DFT results

| Compound | Space group | Case | Functional | Remark | Surface energy [J/m2] |
|---|---|---|---|---|---|
| BaS | P63/mmc | (11-20) surface, 10.9 Å film | r2SCAN meta-GGA | - | 0.68 |
| CdSe2O5(001) surface | C2/c, monoclinic | t_film = 5.2 Å | PBEsol+D3 | doubtful: it includes the strain energy of another functional's geometry | 0.44 |